Simulation summary

face-centered cubic iridium, (001) in-plane biaxial strain of +3%; PBEsol; resistivity at 300 K 5.7 μΩ cm [experiment: unstrained Ir (fcc, Fm-3m): resistivity 5.3 μΩ cm (273 K)]